compound & space group & method & mean force-constant self-term for Ca [N/m] & mean force-constant self-term for Cr [N/m] & mean force-constant self-term for F [N/m] \\
\hline
CrCaF4 & I4/mcm, #140 & r²SCAN+U & 139 & 248 & 107 \\